Simulation summary

GGA-PBE gives BiI3 (P63/m) a net magnetic moment μ of 0.00 Bohr magnetons per atom. r2SCAN+rVV10 gives CsLiZnS2 (I-4m2, no. 119) a net magnetic moment μ of 0.00 Bohr magnetons per atom. r2SCAN+rVV10 predicts that antifluorite K2Po has a net magnetic moment μ of 0.00 Bohr magnetons per atom. GGA-PBE predicts that Y2Hf4O11 (P1, no. 1) has a net magnetic moment μ of 0.00 Bohr magnetons per atom.